Computed values

Crystal & Symmetry & Case & experiment & Theory & Remark & CBM effective mass [m_e] \\
\hline
SiO$_2$ & Pccn & +3% biaxial strain in the (100) plane, other dimensions held & SiO2 (amorphous): electron mass 0.5 m_e (film, tunnelling effective mass, thermally grown thin oxide, Fowler-Nordheim tunnelling) & optB88-vdW & - & 0.54 \\
BiSbS$_3$ & - & 2D slab & - & PBE & - & 0.15 \\
BaSrTi$_2$O$_6$ & I4mm & -2% uniaxial strain along [100] & - & PBEsol & - & 0.56 \\
ordered AlP$_{0.5}$As$_{0.5}$ & Pmn2$_1$ & - & - & PBE & doubtful & 0.33 \\